{"compound": "tetragonal ordered Mg0.5Zn0.5O", "space_group": "P4/mmm, No. 123", "system": "ε_[100] = -4.5%, uniaxial", "method": "rigid-ion Morse (force field)", "strain energy per atom [meV/atom]": 17.77, "uniaxial tensile stress (negative in compression) [GPa]": -14.03}